Computed values

C on Si's site near the interface of SiO2 on the polar faces of 4H-SiC (model 3), 0.8 Å into the 4H-SiC from interface 1, the Si face, (0001), of 4H-SiC against SiO2, at a site bonded to 3 C + 1 O by HSE06 (remark: one site in one model; shallow levels aren't counted; its rebonding leaves an atom further out short of a bond) -> equilibrium charge state for E_F = E_VBM of 4H-SiC 2 e, most stable charge state when E_F lies at the CBM of 4H-SiC -2 e